tetragonal SnSrBa in No. 129
functional: GGA-PBEsol
K_0: 24 GPa

tetragonal AlInP2 in No. 115, +3% biaxial strain in the (001) plane
functional: GGA-PBEsol
remark: without LO-TO splitting
maximum zone-center phonon frequency (no LO-TO splitting): 395 cm-1

WMo3S8 in P-6m2, +2.25% shear strain between [1-100] and [0001]
functional: HSE06+D3(BJ)
remark: without LO-TO splitting
maximum zone-center phonon frequency (no LO-TO splitting): 506 cm-1

monoclinic Ru2Ni2Sr2Si3Ge in No. 5
functional: rSCAN
remark: doubtful: it includes the strain energy of another functional's geometry
E_form: -0.61 eV atom⁻¹

Mn3Si in Fm-3m, -3.6% uniaxial strain along [001], other dimensions held
functional: GGA-PBEsol
theoretical bandgap energy: 0.00 eV
measured: unstrained Mn3Si (Fm-3m): band gap = 0 eV (metallic, no gap)

trigonal CuZnLaCa in No. 156
functional: GGA-PBEsol
min. optical phonon freq. at Γ (imag. as negative): 52.70 cm-1
ρ_ab (phonon-limited, 300 K): 89.68 micro-ohm cm
c-axis resistivity due to electron-phonon scattering at room temperature: 58.66 micro-ohm cm
electron-phonon interaction constant lambda: 0.342
electronic mean free path ℓ at room temperature: 4.316 nm

orthorhombic K2Rb2SeS in No. 31, +0.5% biaxial strain in the (010) plane
functional: r²SCAN
total (electronic + ionic) dielectric constant: 8.1

monoclinic HgAg2GeSSe3 in No. 8
functional: r²SCAN
remark: doubtful: the gap is so narrow that the bands may be inverted
CBM effective mass: 0.06 m₀

orthorhombic CuLi4NI2 in No. 71
functional: r²SCAN+rVV10
average volume per atom: 19.6 Å^3/atom

tetragonal Zr2Ge in No. 140
functional: r²SCAN
remark: doubtful: two programs disagree under PBEsol
electron-phonon resistivity at 300 K: 21.3 micro-ohm cm

monoclinic ZnPb2O2I2 in No. 12
functional: r²SCAN+rVV10
min. optical phonon freq. at Γ (imag. as negative): 52.16 cm-1

W3Mo3Al2 in R32
functional: HSE
min. optical phonon freq. at Γ (imag. as negative): 133.5 cm-1

KPN2 in Fd-3m, on the lattice of RbPN2
functional: HSE06+BSE
real part of the complex refractive index at 589 nm with excitonic effects: 2.032

rhombohedral Al2In3P2As3 in No. 160, +1% biaxial strain in the (0001) plane
functional: PET-OMat-S+D3(BJ) (machine-learned potential)
remark: without LO-TO splitting
maximum zone-center phonon frequency (no LO-TO splitting): 433 cm-1

monoclinic Al4GaInP2As4 in No. 8, +3% biaxial strain in the (100) plane
functional: HSE
theoretical bandgap energy: 1.91 eV

Bi2ScInO in P4/mmm
functional: HSE
remark: without LO-TO splitting
maximum zone-center phonon frequency (no LO-TO splitting): 505 cm-1

orthorhombic LiNa7O4 in No. 44
functional: MACE-MPA-0+D3(BJ) (machine-learned potential)
E_form: -1.41 eV atom⁻¹

cubic CdRb2F6 in No. 225
functional: r²SCAN
remark: without LO-TO splitting
maximum zone-center phonon frequency (no LO-TO splitting): 472 cm-1

rhombohedral ZnHg4S4Se in No. 160
functional: GGA-PBEsol
min. optical phonon freq. at Γ (imag. as negative): 20.27 cm-1

orthorhombic Hg2Cd3S4Te in No. 44, +3% biaxial strain in the (100) plane, other dimensions held
functional: PET-MAD-S 1.6 (machine-learned potential)
strain-induced change in total energy: 17.15 meV per atom
mean in-plane stress σ_∥ (positive = tensile): 3.107 GPa

orthorhombic Ag2BaAs4 in No. 70
functional: HSE
remark: doubtful
theoretical bandgap energy: 0.23 eV

Pt10SiGe in P-1
functional: r²SCAN
theoretical bandgap energy: 0.00 eV

monoclinic Ga3InN4 in No. 6
functional: GFN1-xTB (tight binding)
average volume per atom: 13.9 Å^3/atom

tetragonal Ru3WTa4 in No. 123
functional: MACE-MPA-0 (machine-learned potential)
remark: without LO-TO splitting
maximum zone-center phonon frequency (no LO-TO splitting): 188 cm-1